{"compound": "freestanding (111)-oriented monoclinic HfO2 (P21/c) thin film with a thickness of 6 cation layers", "system": "bare slab, 2 Gd_Hf + 1 V_O per 49 Å² cell, Gd in the 2nd cation layer", "method": "LDA on r2SCAN+rVV10 geometries", "remark": "the same calculation in r2SCAN+rVV10 missed its lab check", "seg. energy w.r.t. mid-slab (favorable if negative) [eV per Gd]": -0.593}